First-principles data

Within HSE06, triclinic Al4B2N2As3P [P1, no. 1] is found to have a volume of 14.8 Å³/atom. Within PBEsol, Cd_Ag in tetragonal AgRuLa2C [P4/mmm, no. 123] (1/6 substitution) is found to have a substitution energy of -0.15 eV.